formula; symmetry; case; method; valence band maximum below the vacuum level [eV]
In2Te5(II); C2/c; sheet, 2 layers; vdW-DF-cx; 5.11
CaAlSiN3; P2_1; (100) slab, 14.7 Å thin film; HSE06; 4.28